harmonic transition-state theory on r²SCAN+rVV10//rev-vdW-DF2 run on elementary step HCOOH* → HCO* + OH* on Ru(0001) at an O precoverage of 9.8 nm⁻², cell cross-section 1.02 nm^2 (remark: the same calculation in rev-vdW-DF2 missed its lab check on clean surfaces' barriers; the barrier may be too high, as the path starts above the reactants' lowest state; the layer rearranges into a higher form than its reference, and a lower one may exist; any barrier to entering the layer is left out) finished: log10 of the unblocked reaction probability per gas-surface encounter at 300 °C (no blocking by the layer) = -2.1
r²SCAN + transition-state theory run on chlorine substituting for oxygen in amorphous InGaZnO4 generated with a cooling rate of 3 K/ps, mean value over the sites (remark: a learned potential made the glass; not checked against measurements; a lower hop is often missed; one hop doesn't show how mobile it is) finished: log10 of the Cl hopping rate in s⁻¹ over the lowest barrier, charge state +1, at 100 °C = -15.2, log10 of the Cl hopping rate in s⁻¹ over the lowest barrier, charge state +1, at 250 °C = -7.0, log10 of the Cl hopping rate in s⁻¹ over the lowest barrier, charge state +1, at 400 °C = -2.5
r2SCAN meta-GGA run on amorphous In-Ga-Zn oxide (In:Ga:Zn = 2:1:2), O atom (bonded to 2 In and 2 Zn; 3.14 Å from the defect) at an O vacancy holding one H (charge -1; as H on metal; the missing O was bonded to 1 In, 1 Ga and 1 Zn; nearest metals Ga at 1.5 Å, Zn at 1.9 Å, In at 2.0 Å, Zn at 3.4 Å and Zn at 3.7 Å) (remark: such values missed their lab check; a learned potential made the glass; it may ionize in a larger cell; metals trap two of the electrons, and in HSE06 such forms are almost never as stable as charge +1) finished: NQCC C_Q for ¹⁷O = 1.98 MHz, quadrupole asymmetry parameter η = 0.78
LDA on r²SCAN+rVV10 geometries run on short-circuited Pt/o-Hf0.5Zr0.5O2/Pt heterostructure (polar Pca2_1 phase, all layers (111)-oriented), 6 cation planes thick, ordered alloy, fcc Pt strained to fit the film, abrupt single-domain model, polarization counted from cubic fluorite, with 1/2 N added for each outermost cation at its top interface, polarized toward the top interface (remark: not checked against measurements; an electrode reconstructed; an electrode reconstructed in the reference capacitor) finished: ΔΦBn (top interface, vs. stoichiometric interface) = -0.27 eV